DFT results

Cd5Zn2S6Se [R3m], neutral Cd vacancy (V(Cd)) (site 2 of 5), 42-atom cell | r2SCAN+rVV10 (remark: doubtful: the moment doesn't fit the electron count, so bands are partly filled on this k-mesh) | total magnetization of the cell 1.244 μB | highest spin moment of any atom 0.238 μB